First-principles data

r2SCAN+rVV10 gives a film of Fm$\bar{3}$m Ir(100) on Fm$\bar{3}$m CrN(100) (remark: this method failed a lab check: work of separation) a work of separation of 2.86 J/m².

r2SCAN with hybrid band edges gives amorphous Sr0.6Si0.4O1.4 on 4H-SiC (remark: a learned potential made the glass; this method failed a lab check: barrier for electrons) an electron barrier of 1.468 eV.

r2SCAN+rVV10 gives a film of Ia$\bar{3}$d Gd$_{3}$Ga$_{5}$O$_{12}$(110) on I4/mmm La$_{2}$O$_{2}$Te(103) a work of separation of 1.35 J/m², a shortest distance across of 1.90 Å and an interface dipole of -0.33 eV.

r2SCAN+rVV10 with HSE06 band edges gives PdSe2 on PtSe2 (remark: this method failed a lab check: barrier for holes) a hole barrier from the lower sheet into the upper of 0.140 eV.

r2SCAN gives a crystalline MoTaC$_{2}$ gate on a-ZrO$_{2}$, interfacial oxygen 4.5 nm⁻² (remark: a learned potential made the glass; this method failed its lab check) an effective work function of 3.942 eV.

r2SCAN with HSE06 band edges predicts that NiGe on an AlAs(001) substrate (remark: this method failed a lab check: a barrier's change between two contacts on one III–V crystal; this method failed a lab check: a barrier's change between two nitrides or other such compounds on Si or Ge) has an electron barrier of 0.83 eV and a hole barrier of 1.16 eV.

r2SCAN+rVV10 predicts that a film of P$\bar{3}$m1 Ta$_{2}$C(0001) on Fm$\bar{3}$m Ir(111) has a work of separation of 6.71 J/m², a shortest distance across of 2.50 Å and a contact potential of -0.59 eV.

r2SCAN with HSE06 band edges predicts that Hf$_{3}$Si$_{2}$ on a Si(111) substrate, with Pt segregation (remark: this method failed its lab check) has an electron barrier of 0.48 eV and a hole barrier of 0.64 eV.

r2SCAN+rVV10 with HSE06 band edges gives a R$\bar{3}$m Bi(0001)/P$\bar{3}$m1 HfSe$_{2}$(0001) stack (remark: this method failed a lab check: a barrier's change between two metals on one substrate) an electron barrier of 0.20 eV and a hole barrier of 0.79 eV.

r2SCAN+rVV10 with HSE06 band edges gives P$\bar{6}$2m CaAgP(0001)/Pmn2$_{1}$ Cu$_{2}$ZnSiS$_{4}$(010) a valence offset (film less substrate) of 2.85 eV and a conduction offset (film less substrate) of 0.30 eV.

r2SCAN predicts that PdGe on a 4H-SiC(000$\bar{1}$) substrate has an interface energy of 1.52 J/m².

r2SCAN+rVV10 gives Ir(111) on Ta2O5(100) (B-type pentoxide structure) (remark: this method failed a lab check: a work of adhesion's change between two substrates) a work of separation of 1.06 J/m², a work of adhesion (at most twice the metal's surface energy) of 1.06 J/m² and a contact angle of 129 degrees.

r2SCAN+rVV10 predicts that the zircon-structured ScPO$_{4}$(100)–Ir(001) interface (remark: this method failed a lab check: a work of adhesion's change between two substrates) has a work of separation of 1.06 J/m², a work of adhesion (at most twice the metal's surface energy) of 1.06 J/m² and a contact angle of 135 degrees.

r2SCAN with HSE06 band edges predicts that ZrPt$_{3}$ on a SiGe(110) substrate (remark: this method failed its lab check) has an electron barrier of 0.73 eV and a hole barrier of 0.31 eV.

HSE06 gives type-B CoSi$_{2}$(111)/Si(111) contact with Pd dopant on the interfacial Co site (at a coverage of 1.95 × 10¹⁴ atoms cm⁻²) (remark: an idealized interface; the same calculation in r2SCAN failed its lab check) a shift of the electron barrier (doped less clean) of -0.18 eV.

r2SCAN predicts that the a-Hf$_{0.9}$Dy$_{0.1}$O$_{1.95}$–InP interface (remark: a learned potential made the glass; this method failed its lab check) has an insulator density of 8.918 g/cm³ and an insulator's optical permittivity of 4.098.

r2SCAN+rVV10 with dielectric-dependent hybrid r2SCAN band edges gives I-42d CuInSe2(103) on I-42d AgGaSe2(103), fit 2 (remark: not checked against measurements) a valence offset (film less substrate) of 0.43 eV and a conduction offset (film less substrate) of -0.40 eV.

r2SCAN+rVV10 with HSE06 band edges predicts that an I4$_{1}$/amd Mo$_{2}$N(001)/Fm$\bar{3}$m BaO(100) stack (remark: this method failed a lab check: a barrier's change between two metals on one substrate) has an electron barrier of 0.16 eV and a hole barrier of 3.06 eV.

r2SCAN+rVV10 predicts that a film of P4/mcc TaTe$_{4}$(110) on P4$_{2}$/nmc Nb$_{4}$O$_{5}$(100) has a work of separation of 2.15 J/m², a shortest distance across of 2.77 Å and a contact potential of -0.31 eV.

Experimentally, the interface of Si with GaP has a valence band offset of 0.8 eV (in size, photoemission). HSE06 predicts that F$\bar{4}$3m GaP(110)/Fd$\bar{3}$m Si(110) has a valence offset (film less substrate) of -0.43 eV.

r2SCAN+rVV10 with dielectric-dependent hybrid r2SCAN band edges gives I$\bar{4}$2d CdSnP$_{2}$(110)/I$\bar{4}$2d CuAlTe$_{2}$(110) (remark: not checked against measurements) a valence offset (film less substrate) of -0.31 eV and a conduction offset (film less substrate) of -1.26 eV.

HSE06 + SOC gives the junction between In$_{0.3125}$Ga$_{0.6875}$P and AlAs, (001) orientation, at the in-plane lattice constant of GaAs an electron barrier from the first layer into the second of -0.134 eV, a hole barrier from the first layer into the second of 0.145 eV, a calculated first layer's gap of 1.960 eV and a calculated second layer's gap of 1.971 eV.

r2SCAN with hybrid band edges gives the a-Al$_{0.6}$Zn$_{0.4}$O$_{1.3}$–4H-SiC interface (remark: a learned potential made the glass; this method failed a lab check: barrier for electrons) an electron barrier of -0.079 eV.

r2SCAN gives C$_{49}$-TiSi$_{2}$ on a Si(111) substrate, with As segregation an interface energy of 1.21 J/m².

HSE06 + SOC predicts that the junction between GaAs$_{0.5625}$Sb$_{0.4375}$ and In$_{0.0625}$Al$_{0.9375}$As$_{0.5}$Sb$_{0.5}$, (001) orientation, at the in-plane lattice constant of InP has an electron barrier from the first layer into the second of 0.470 eV, a hole barrier from the first layer into the second of 0.395 eV, a calculated first layer's gap of 0.690 eV and a calculated second layer's gap of 1.555 eV.

r2SCAN gives a largely disordered Os$_{3}$Ca gate on a-HfO$_{2}$, interfacial oxygen 4.5 nm⁻² (remark: a learned potential made the glass; this method failed its lab check) an effective work function of 4.086 eV.

r2SCAN gives Er3Si5 on Si(110), with segregated P an interface energy of 0.25 J/m².

r2SCAN gives AuAl$_{2}$ on a Si(111) substrate an interface energy of 0.81 J/m².

r2SCAN with HSE06 band edges predicts that HfC on an AlGaSb$_{2}$(001) substrate (remark: this method failed a lab check: a barrier's change between two contacts on one III–V crystal; this method failed a lab check: a barrier's change between two nitrides or other such compounds on Si or Ge) has an electron barrier of 0.52 eV and a hole barrier of 0.33 eV.

r2SCAN with HSE06 band edges predicts that NbAu$_{2}$ on a Ge(100) substrate (remark: this method failed its lab check) has an electron barrier of 0.64 eV and a hole barrier of 0.01 eV.

r2SCAN with hybrid band edges predicts that amorphous Sr0.8Hf0.2O1.2 on 4H-SiC (remark: a learned potential made the glass; this method failed a lab check: barrier for electrons) has an electron barrier of -0.286 eV.

r2SCAN+rVV10 predicts that P-62m Pd2Si(11-21) on I4/mmm Li2CN2(101) has a shortest distance across of 1.95 Å and an interface dipole of 2.60 eV.